MnAlSi [I4mm, no. 107] | DFT (r2SCAN) | Δa/a (%) per 1% ΔV/V: 0.32 | linear strain along c (%) per 1% increase in volume: 0.36
BaSrHfS4 [I4mm] | r²SCAN+rVV10 | convex hull distance ΔE$_{hull}$: 72 meV per atom | E$_{coh}$ per atom: 5.49 eV/atom | density: 4.78 g/cc | formation enthalpy with spin-orbit coupling: -2.184 eV/atom
NaPr(SeO$_{4}$)$_{2}$ [P$\bar{1}$, no. 2], at 300 K | DFT (r2SCAN) | upper cut-off frequency enclosing 50% of the integrated spectral thermal conductivity κ(ω): 44 cm⁻¹ | upper cut-off frequency enclosing 90% of the integrated spectral thermal conductivity κ(ω): 230 cm⁻¹
GaSiSe$_{3}$ [P$\bar{3}$1m, no. 162] | r²SCAN and r²SCAN+rVV10 | ε$_{∞}$: 8.58 | ε$_{ion}$: 7.85 | optical index n: 2.93 | refractive index anisotropy (Δn): 0.777 | R (below E$_{g}$): 0.241 | high-frequency polarizability α$_{∞}$: 19.7 Å³ per formula unit
NaHgF$_{3}$ [P2$_{1}$3, no. 198] | DFT (r2SCAN) | phonon free energy F$_{ph}$(50 K): 36 meV per atom | phonon free energy F$_{ph}$(100 K): 32 meV per atom | phonon free energy F$_{ph}$(200 K): 13 meV per atom | phonon free energy F$_{ph}$(298 K): -15 meV per atom | phonon free energy F$_{ph}$(600 K): -144 meV per atom | phonon free energy F$_{ph}$(1000 K): -374 meV per atom
CaC$_{2}$O$_{2}$N$_{2}$ [R3c, no. 161], free carriers (electrons) | r²SCAN with spin–orbit coupling | S at carrier concentration 1e+18 cm⁻³ and T = 900 K: -801 μV K⁻¹ | S at carrier concentration 1e+19 cm⁻³ and T = 900 K: -603 μV K⁻¹ | S at carrier concentration 1e+20 cm⁻³ and T = 900 K: -404 μV K⁻¹ | S at carrier concentration 1e+21 cm⁻³ and T = 900 K: -204 μV K⁻¹
SrGa$_{2}$P$_{2}$ [P6$_{3}$/mmc, no. 194], at 600 K | DFT (r2SCAN) | κ$_{L}$ ∥ a (within one 100 nm grain): 3.9 W/mK | b-axis lattice thermal conductivity of a single 100 nm grain: 3.9 W/mK | c-axis κ$_{ph}$ within one 100 nm crystallite: 2.6 W/mK
BiSe$_{2}$ [C2/m, no. 12], free carriers (electrons) | HSE06 with spin–orbit coupling | S at carrier concentration 1e+18 cm⁻³ and T = 300 K: -322 μV K⁻¹ | S at carrier concentration 1e+19 cm⁻³ and T = 300 K: -140 μV K⁻¹ | S at carrier concentration 1e+20 cm⁻³ and T = 300 K: -41 μV K⁻¹